Simulation summary

rev-vdW-DF2 predicts that the reaction COOH* → CO2* + H* on Ni/Si-terminated NiSi(111) (remark: this method missed its lab check) has a forward activation barrier from the adsorbed reactant of 0.68 eV.

ωB97X-D3(BJ) predicts that the transition state of the gas-phase abstraction ScBr3 + H → ScBr2 + HBr (doublet path) has an absolute value of the imaginary frequency of 220 cm-1, a Σq_Hirshfeld (atoms of reactant 1) of -0.14 e and a sum of atomic spin populations over the first reactant of 0.98.

RPBE//r2SCAN+rVV10 predicts that the reaction Si3H8(g) → SiH(SiH3)2* + H* (dissociative adsorption) at neighbouring atoms of two dimers in one row (bare Si and bare Si) on otherwise hydrogen-terminated Si(001) 2x1 surface (slab model with a 2.36 nm² lateral cell) (remark: not checked against measurements) has an E_ads before reaction (negative = bound) of 0.22 eV and a ΔE_rxn from the separated reactants to the product of -1.94 eV.

DFT (r2SCAN) gives a dangling bond of Si3≡C• type near the SiO₂/4H-SiC(11̄00) interface (0.4 Å into the 4H-SiC from interface 1) (remark: one site in one model; shallow levels aren't counted) a most stable defect charge state at the valence-band edge of 4H-SiC of 0.00 e and a stable defect charge in the n-type limit (EF = E_CBM) of 4H-SiC of -1 e.

rev-vdW-DF2 gives CH₂CCHC* on Co/Si-terminated CoSi₂(110) a shortest adsorbate-to-substrate C–Si bond distance of 1.87 Å, a shortest adsorbate-to-substrate C–Co bond distance of 1.90 Å, a longest C-C bond length in the adsorbate of 1.46 Å and a r_max(C–H), adsorbate-internal bonds of 1.10 Å.

RPBE//rev-vdW-DF2 predicts that CHCHC(ads) on NiSi₂(111) with Si termination (remark: the same calculation in rev-vdW-DF2 missed its lab check) has an E_form using CH₄ gas and H₂ gas as references of 4.87 eV.

ωB97M-V/C-PCM//B3LYP-D4 predicts that the H₂PO₄⁻-assisted reaction Si(OSiH₃)₂(OH)-OSiH₃ + H2O (aq, Si-O cleavage, SiO₂ cluster model) (3 added explicit waters, c(etchant) = 1 mol/L, along the associative path) (remark: this method missed its lab check) has a product-complex free energy at 25 °C, referenced to the free reactants of 31.5 kJ mol⁻¹.

B3LYP-D4/C-PCM with no outer waters gives aqueous [Ta(C6H4O2)(OH)3(H2O)] (distorted octahedral, singlet, ligand bound by 2 phenolic O; ligand, in any protonation state: catecholate) an O–H bond length of the H with the most positive partial charge of 0.972 Å, a zero-point energy of 392.5 kJ mol⁻¹ and a number of atoms directly bonded to the tantalum atom of 6.

r2SCAN ΔSCF on r2SCAN+rVV10 geometries predicts that a C atom (in C2H6N; bonded to 3 H and N; one of 2 alike) of reacted SiH(NMe2)3 (split into C4H13N2Si (on O) and C2H6N (on Si)) on dried a-SiO₂ with strained, exposed Si atoms and 1.4 free OH groups per nm² (0.69 nm⁻² coverage) (remark: not checked against measurements; one small patch, and a learned potential made the glass; the surface is metastable, as it has a lower form; other products may be lower) has a ΔEB(C 1s) relative to gas-phase 3DMAS (C bound to 3 H and N) of 0.43 eV, an initial-state C 1s binding-energy shift vs. C bound to 3 H and N in gas-phase tris(dimethylamino)silane (TDMAS) of 1.06 eV and a final-state (screening) part of the C 1s shift (relative to C bonded to 3 H and N in gaseous SiH(NMe2)3) of -0.63 eV.

scalar-relativistic r2SCAN gives a free pair of neutral cobalt and copper atoms (lowest-lying electronic state obtained) a highest occupied one-electron energy level at an internuclear separation of 0.25 Å of -6.04 eV, a highest occupied one-electron energy level at an internuclear separation of 0.3 Å of -4.41 eV, a highest occupied one-electron energy level at an internuclear separation of 0.35 Å of -5.65 eV, a highest occupied one-electron energy level at an internuclear separation of 0.4 Å of -5.98 eV, a highest occupied one-electron energy level at an internuclear separation of 0.45 Å of -5.51 eV and a highest occupied one-electron energy level at an internuclear separation of 0.5 Å of -5.43 eV.

PBEsol ΔSCF on r2SCAN+rVV10 geometries gives a Cl atom (bonded to Al; accepting 2 H bonds from O; one of 2 alike) of intact adsorbed AlMeCl2 on hydroxylated α-Al2O3(0001), with 15.3 bridging OH per nm² (coverage 0.73 per nm²) (remark: not checked against measurements) a core-level Cl 2p3/2 binding-energy shift (relative to Cl bonded to Al in gaseous AlMeCl2) of -2.46 eV.

r2SCAN+rVV10 gives the etch step CH2F2(g) → CH2F (on 1 O and 1 Zn) + F (on 1 Zn) (CH2F2 breaking its C-F bond) on pristine wurtzite ZnO(101̄0) (simulation box with 1.34 nm² in-plane area) (remark: charges from the smooth valence density) a net Bader charge on the atoms originating from the gas at the transition state of -0.11 e and a summed Bader partial charge of the atoms supplied by the gas (after reaction, before product desorption) of -0.19 e.

r2SCAN+rVV10 gives the reaction OH(surface) + HF(g) → F(surface) + H2O(g) on hydroxylated monoclinic HfO2(001), with 7.6 bridging OH per nm², after replacing 0.9 OH per nm² by F (1.05 nm² cell) (remark: not checked against measurements) a coverage-averaged reaction energy, 0 → this coverage of -0.46 eV.

hybrid DFT (HSE06) gives Ti3AlC2 in P63/mmc (r2SCAN structure) an average carrier speed at the Fermi level of 5.43 ×10⁵ m/s.

TASK predicts that an O vacancy near the interface of amorphous Al2O3 on amorphous InGaZn4O7 (0.7 Å into the amorphous Al2O3 from interface 1) (remark: one site in one model; shallow levels aren't counted; includes a wider rearrangement of the stack; a lower structure may be missing) has a thermodynamically stable charge state for all Fermi levels in the gap of amorphous InGaZn₄O₇ of 2 e.

r2SCAN-D4//ωB97X-D3(BJ) predicts that the dissociation of ReO₂ into ReO and O in the gas phase (remark: not checked against measurements; a ground state's spin is unsure; lacks the spin-orbit correction) has a bond dissociation energy D_0 of 7.28 eV.

HSE06//r2SCAN+rVV10 gives the previously adsorbate-free (101̄0) face of GaN loaded with 4.1 HCl per square nanometer (periodic surface cell, 0.99 nm² in area) a valence band maximum of the slab's upper half relative to vacuum of -7.84 eV and a lowest empty level of the top half of the slab, measured from vacuum of -3.82 eV.

CCSD(T)//ωB97X-D3(BJ) predicts that the loss of H⁻ from MoH₆ on gas-phase electron attachment to leave neutral MoH₅ (remark: not checked against measurements) has a thermodynamic threshold energy at 0 K of 1.90 eV.

rev-vdW-DF2//r2SCAN+rVV10 gives the reaction O(surface) + F2(g) → 2 F(surface) + 1/2 O2(g) on rearranged form of fluorinated β-Ga2O3(010), with terminal F and bridging F, after replacing 2.9 O per nm² by 2 F each (periodic surface cell, 1.37 nm² in area) (remark: not checked against measurements; a rebuilt layer, which a real surface needn't reach) a coverage-averaged reaction energy, 0 → this coverage of -3.86 eV.

r2SCAN+rVV10//rev-vdW-DF2 predicts that Al(CH3CH(CH2)CH3)I2 adsorbed on Al-terminated Al3Ta(110) (remark: the same calculation in rev-vdW-DF2 missed its lab check on binding energies) has a ΔG_ads (harmonic approximation, 200 °C, 10 Pa) of -0.96 eV, a ΔG_ads (harmonic approximation, 300 °C, 10 Pa) of -0.67 eV and a ΔG_ads (harmonic approximation, 400 °C, 10 Pa) of -0.38 eV.

RPBE predicts that 5-atom Ti cluster on the Ru(0001) surface (lowest-energy isomer identified, without surface reaction) (remark: the same calculation in r2SCAN+rVV10 missed its lab check) has a −E_form per atom of the adsorbed cluster, relative to isolated adatoms (positive = stable) of -0.12 eV, a detachment energy of one atom to an isolated adatom of -0.28 eV, a formation energy per metal atom (reference: bulk metal) of -0.67 eV, a binding energy per atom relative to free atoms (positive = bound) of 5.48 eV and a binding energy relative to separate adsorbed clusters of 3 and 2 atoms (positive if bound) of -0.45 eV.

r2SCAN+rVV10 predicts that the removal of one surface atom as NH3(g) on NH₂/NH₃-terminated AlN(0001) (3:1, one ligand on every top Al) after HF adsorption at 6.0 nm⁻² (periodic surface cell, 1.00 nm² in area) (remark: not checked against measurements; an upper bound; the polar slab has an unscreened field) has a ΔE_removal at the most favorable site found, with any ligands drawn from the surface of 0.54 eV.

TASK on r2SCAN geometries gives bismuth-doped germanium (Fd-3m) with a substitutional dopant concentration of 3.4×10²⁰ cm⁻³ (0.781 at.%) (periodic neutral impurities, r2SCAN lattice of the undoped host, spin-orbit coupling neglected, conduction band minimum taken at the L point) (remark: the same calculation in HSE06 missed its lab check; the sampled k-points may miss some valleys) an EF − EV of 1.026 eV, an absorption-edge blueshift of 0.341 eV, an optical effective mass of electrons m*_opt of 0.157 m_e and an unscreened plasma energy ħω_p of 1.73 eV.

transition-state theory on optB88-vdW//r2SCAN+rVV10 predicts that the reaction HfCp2Cl2 → HfC10H8Cl* + H* + H* + Cl* (in which further bonds part too; HfCp2Cl2 = dichlorobis(cyclopentadienyl)hafnium) on bare tungsten(110) (10 Pa gas pressure, 1.13 nm² cell) (remark: r2SCAN+rVV10 missed its lab check on sticking probabilities; other bonds change too; the saddle covers only part of the step; the saddle may be that of another motion; with estimated vibrations) has a log10 kr (reverse reaction, kr in s⁻¹) at 250 °C of -20.1 and a base-10 logarithm of the reactive sticking coefficient, 250 °C of 0.0.